Compound  Space group  System  Functional  Remark  Result
Pd$_{6}$Ge$_{2}$Si  P$\bar{6}$  biaxially strained by +1.5% in the (0001) plane, cell otherwise fixed  SCAN  -  average DOS within approximately ±0.2 eV of the Fermi level 0.213 states/eV per atom
Li2FeO3  Cmc21  -1% biaxial strain in the (100) plane  PBEsol  -  cell volume per atom 10.4 Å³ per atom
Mg6InSn  P4/mmm  -  PBE  -  calculated band gap 0.00 eV
MgZnO$_{2}$  Cm  Cm ordering, 44% unlike pairs  RPBE  -  ΔE$_{f}$ -1.98 eV atom⁻¹
ScTe  P6$_{3}$/mmc  [0001] axis strained by +3%, remaining dimensions unchanged  r²SCAN  doubtful: the average over energy may be far from the value at the Fermi level itself, and can even change the other way  average DOS within approximately ±0.2 eV of the Fermi level 0.668 states/eV per atom
GeSi$_{3}$O$_{8}$  C2  uniaxially strained by -1.6% along [100]  PBEsol  -  d$_{max}$ from O to its first coordination shell 1.762 Å
SnPbSi$_{14}$  P$\bar{4}$2m  -  PBEsol  -  mass per unit volume 3.429 g/cm3; average nearest-neighbor distance ⟨d$_{NN}$⟩ 2.398 Å; cell parameter a 5.584 Å; cell parameter along the c axis 11.17 Å; Pb-site bond length averaged over the 4 nearest neighbours 2.572 Å
WMoTe$_{4}$  Pm  -  LDA  -  average DOS within approximately ±0.4 eV of the Fermi level 0.336 states/eV per atom